Calculated properties

HoCoO3 in Pnma / r2SCAN / shear modulus 111 GPa / elastic modulus 286 GPa
Y3Mg5 in Cmmm, (221) surface / r2SCAN / work function Φ 3.6 eV